crystal; symmetry; method; result
CSnV2 MAX phase (0001); -; r2SCAN; vacuum work function 4.78 eV
Tc2TiV (110); Fm-3m; r2SCAN; surface energy σ 2.91 J m-2
LiMg3Y4; R-3m; r2SCAN; "rigidity modulus 21 GPa; elastic modulus 55 GPa"
HfIrSi; Pnma; r2SCAN; E_f -1.16 eV/atom